DFT results

formula & system & theory & remark & reactive adsorption energy from the gas (negative if exothermic) [eV] \\
\hline
hexafluorobutadiene adsorbed on α-cristobalite SiO2(101) with 2.4 OSiMe3 and 2.4 OH per nm² & coverage 0.61 per nm², reacted: C5H3F6 (with CH3 from the surface, on Si) & HSE06-D3//r2SCAN+rVV10 & not checked against measurements; one of several forms of this termination; other products may be lower & -1.25 \\
hexafluoroacetylacetone (enol) adsorbed on amorphous HfO2 with 6.7 OH per nm² & coverage 0.84 per nm², reacted: split into C5HO2F6 (on Hf) and H (on O), 1 O-H bond opened & RPBE-D3//r2SCAN+rVV10 & not checked against measurements; one small patch, and a learned potential made the glass; other products may be lower & -1.32 \\
ZrCl₄/Si(100) adsorption system, bare p(2×2) substrate with buckled dimers & coverage 0.85 per nm², reacted: split into ZrCl2 (on Si) and 2 × Cl (on Si), 2 Zr-Cl bonds opened & RPBE-D3//r2SCAN+rVV10 & the same calculation in r2SCAN+rVV10 missed its lab check; other products may be lower & -2.14 \\
AlHMe2 adsorbed on bare α-Al2O3(0001) & coverage 0.73 per nm², reacted: split into AlCH3 (on O), H (on Al) and CH3 (on Al), 1 Al-H and 1 Al-C bonds opened & HSE06-D3//r2SCAN+rVV10 & not checked against measurements; counts from the monomer, though the vapour can be largely dimers & -4.56 \\